Task: estimate the r2SCAN+rVV10 result for the reaction O-H* + Hf(NMe2)4 → O-Hf(NMe2)3* + HNMe2 (Hf(NMe2)4 = tetrakis(dimethylamido)hafnium) at a full inhibitor layer of pivalic acid (bound by tBuCOOH + OH* → C5H9O2* + H2O; 2.8 per nm²), less one molecule per cell, on amorphous SiO2 with 4.1 OH per nm² (1.45 nm² cell) (remark: not checked against measurements; from a constrained structure, not a true saddle; one patch of a glass that a learned potential made; the slab has a lower form; the true top may be higher).
Answer: transition-state energy relative to the separated reactants -0.67 eV and activation barrier relative to the adsorbed state 0.28 eV

Task: estimate the r2SCAN+rVV10 result for the reaction Si-O + NH3 → Si-NH2 + H-O of one molecule with one Si-O bond in non-crystalline Si4O5N2 (at one 1.67 Å bond picked for a low transition state and for a low product, with the attacked Si bonded to 3 O and 1 N, and the leaving O to 2 Si at an angle of 91° to the bond, at the transition state) (remark: a learned potential made the glass; the highest of 2 saddles).
Answer: imaginary frequency ν‡ with the rest of the glass network frozen 777 cm-1, d(Si–O) between the attacked and leaving atoms 2.93 Å, Si–N_mol distance at the attacked Si 1.79 Å, distance d(N–H) between the molecule's N and the H being transferred 1.25 Å and leaving O–transferred H separation 1.29 Å

Task: estimate the r2SCAN meta-GGA result for interstitial F at the coherent twin boundary on (111) in Rh [Fm-3m].
Answer: Q_Bader(F), lowest-energy fault site -0.66 e, nearest-neighbour distance of F at the lowest-energy site in the fault 1.995 Å, fluorine Bader net charge away from the fault (bulk-like site) -0.66 e, distance between F and its closest neighboring atom, far from the fault 1.992 Å and relaxation volume at a bulk-like site far from the fault plane 14.8 Å3

Q: What does DFT (PBEsol) give for an O atom in an interstitial site of the asymmetric 86° (8 -9 1 5)/(4 -3 -1 -15) GB in hcp Ru (site ranked 42 of 143 from the most stable by a learned potential, 0.97 solute atoms per nm²) (remark: not checked against measurements)?
A: The segregation energy vs. lowest-energy bulk site in Ru (E_seg < 0: bound) is -1.72 eV.

Task: estimate the a mean-field microkinetic model on rev-vdW-DF2 (worse than guessing on published processes) result for thermal ALD of RuAl on Al-terminated RuAl(100) from Ru(EtCp)2, then Al(CH3)3, then H2 (doses: 10 Pa for 2 s then 100 Pa for 10 s then 100 Pa for 10 s, with 5 s purges) (remark: this model missed its lab check; depends on steps whose barriers are unknown; the model has no sink for the precursor's carbon, so any that stays limits growth; no growth of RuAl, with solid C favoured; that may be false, as this functional puts deposition too far uphill).
Answer: net Al loading per cycle at T = 100 °C 0.00 atoms/nm² and net Ru loading per cycle at T = 100 °C 0.00 atoms/nm²

Q: What does r2SCAN with HSE06 band edges give for interstitial Fe in HfZrO4 [P-1] (an ordered alloy, in the growth that favours it most, with chemical potentials relative to the elements of 0 eV for Fe) (remark: a lower state may be missing; not checked against measurements)?
A: The E_form (EF at midgap) is 1.83 eV.

Task: estimate the r2SCAN meta-GGA result for an O atom (bonded to 2 Ga and 1 Zn; 3.71 Å from the defect) at interstitial H (charge -1; as a hydroxyl; nearest metals Ga at 2.5 Å, In at 2.8 Å, Zn at 3.1 Å, Ga at 3.2 Å and Zn at 5.4 Å) in amorphous InGaZnO4 of low density (5.24 g/cm³) (remark: not checked against measurements; a learned potential made the glass; it may ionize in a larger cell; metals trap two of the electrons, and in HSE06 such forms are almost never as stable as charge +1; includes a lasting rearrangement of the glass; without the cell's charged background, about 0.2 eV higher per unit of positive charge; with the core hole its sign may differ).
Answer: O 1s BE shift (initial state only) vs. mean O BE of the defect-free film 0.47 eV and initial-state chemical shift of the O 1s XPS binding energy from the same atom's defect-free value 0.40 eV

Task: estimate the ωB97M-V//ωB97X-D3(BJ) result for the gas-phase dissociative ionization e⁻ + SiH2(OMe) → SiH(OMe) + H⁺ + 2 e⁻ (remark: not checked against measurements).
Answer: thermochemical threshold at 0 K 15.62 eV

Task: estimate the r2SCAN meta-GGA result for the point defect Sn_Al in α-Al2O3 [R-3c] (in its lowest form at each charge) (remark: not checked against measurements).
Answer: relaxation volume in charge state -1 with the Fermi level at the valence band maximum 17.0 Å3, relaxation volume at charge -1, Fermi level at the bottom of the conduction band 9.1 Å3, linear strain dependence of the formation energy under in-plane biaxial tension on (001), defect charge -1, Fermi level pinned at the valence band edge -640 meV/% and strain derivative of the defect formation energy under uniaxial tension along [100], charge state -1, Fermi level at the VBM -226 meV/%

Task: estimate the r2SCAN+rVV10 result for P42/nmc-phase ZrO2 with 6.25% Ge cation substitution and uncompensated vacancies on 3.12% of the O sites (stress-free, one quasi-random Zr30Ge2O62 cell).
Answer: cell volume divided by the number of cation sites 33.52 Å3

Task: estimate the ωB97M-V//ωB97X-D3(BJ) result for dissociative attachment of a free electron to an isolated SeCl molecule producing Se and Cl⁻ (remark: not checked against measurements).
Answer: thermochemical threshold at 0 K -0.86 eV

Q: What does HSE06-D3(BJ)//r2SCAN+rVV10 give for the reaction N-H* + Ru(EtCp)2 → N-Ru(EtCp)* + EtCpH (first ligand exchange) on β-Si3N4(0001) bearing 6.0 NH2 groups and 6.0 NH groups per nm² (1.50 nm² cell) (remark: r2SCAN+rVV10 missed its lab check on barriers)?
A: The Ea from the adsorbed state is 3.14 eV, the transition-state energy relative to the separated reactants is 2.33 eV, the reverse activation barrier measured from the adsorbed final state is 0.67 eV and the maximum uphill energy along the full pathway through desorption, from any state to any later one is 3.14 eV.